First-principles data

When a surface Ir atom (bonded to 9 Ir, and to O of the adsorbate; 0.1 Å above the adsorbate-free surface's top heavy atom) beside intact adsorbed EtOH on bare Ir(111) (coverage 0.98 per nm²) is calculated with r2SCAN+rVV10, the smallest bond length d(Ir–Ir) is 2.70 angstrom, the length of the longest iridium–iridium bond is 2.74 angstrom and the Ir–O bond length to the adsorbate is 2.24 angstrom.